Cs4RbNaBi2 [P-6m2]
functional: r2SCAN+rVV10
principal component of the electric field gradient at the rubidium site: 9.39 ×10²¹ V/m²
EFG asymmetry (Rb): 0.00
size of the Rb NMR quadrupolar coupling C<sub>Q</sub>: 30.3 MHz
highest ν<sub>NQR</sub>(Rb): 15.1 MHz
principal component of the electric field gradient at the sodium site: 1.30 ×10²¹ V/m²
EFG asymmetry (Na): 0.00

Ba<sub>5</sub>P<sub>2</sub>OS [Cmc2<sub>1</sub>]
functional: r2SCAN+rVV10
C11: 76.3 GPa
C12: 31.5 GPa
C13: 27.6 GPa
C22: 46.2 GPa
C23: 28.8 GPa
C33: 37.7 GPa

FrGdCdTe<sub>3</sub> [Cmcm]
functional: r2SCAN+rVV10
a-axis hole effective mass: 0.25 m₀
hole eff. mass (c direction): 1.2 m₀
b-axis hole mass m<sub>h</sub>,b: 2.8 m₀

BaCoNiP<sub>2</sub> [I-4m2]
functional: r²SCAN
plasma frequency ω<sub>p</sub>: 3.31 eV
v<sub>F</sub>,rms: 3.48 ×10⁵ m/s
ρλ: 16.9 ×10⁻¹⁶ Ω m²
smallest principal plasma frequency: 2.73 eV
maximum plasma frequency: 3.57 eV
ρ × λ (best axis): 14.3 ×10⁻¹⁶ Ω m²

La2CuSi3 [Fmmm]
functional: r²SCAN
per-atom electron population of the occupied La(5d) states: 2.3
occupied La 5d band center relative to the Fermi level: -2.26 eV
per-atom electron population of the occupied La(4f) states: 0.1
occupied La 4f band center relative to the Fermi level: -2.04 eV
per-atom electron population of the occupied Cu(3d) states: 9.7
occupied Cu 3d band center relative to the Fermi level: -3.67 eV

Tm<sub>2</sub>Te<sub>3</sub> [Fddd]
functional: r2SCAN+rVV10
shear modulus G: 26.1 GPa
elastic modulus: 63.9 GPa
lateral contraction ratio ν: 0.22
ρ: 7.25 g/cm³
bulk modulus −V(∂P/∂V): 38.4 GPa
Ranganathan–Ostoja-Starzewski anisotropy index: 0.26

Na<sub>3</sub>TlPa<sub>2</sub>Te<sub>6</sub> [C2/m]
functional: r2SCAN+rVV10
per-atom electron population of the occupied Tl(6s) states: 1.9
mean energy of the filled thallium 6s states measured from the valence band edge: -4.45 eV
per-atom electron population of the occupied Tl(6p) states: 1.2
per-atom electron population of the occupied Pa(6d) states: 2.5
per-atom electron population of the occupied Pa(5f) states: 1.8
mean energy of the filled protactinium 5f states measured from the valence band edge: -0.67 eV

MnAl<sub>4</sub> [Cm]
functional: r²SCAN
C46: -5.5 GPa